Computed values

formula	method	remark	p-type Schottky barrier height [eV]
1L-Bi2Te3 in contact with palladium ditelluride	r2SCAN+rVV10 with HSE06 band edges	this method failed a lab check: a barrier's change between two contacts, against spectra	1.00